DFT results

ZrTaTi2Si4 (zirconium tantalum titanium silicide) [No. 25], at 6 GPa by revTPSS -> calculated electronic band gap 0.00 eV
Pb2CrGaO5 (lead chromium gallium oxide) [No. 46] by r2SCAN -> net magnetic moment μ 0.00 μ_B/atom
AgCu3Al intermetallic [No. 160] by LAK -> N(E) within ~0.2 eV of E_F 0.281 states/eV per atom
Fe2Se3O9 [P63/m], +1.5% uniaxial strain along [0001] by PBEsol (remark: not the ground state; doubtful) -> harmonic average of the effective mass of holes over crystal directions 3.319 m_e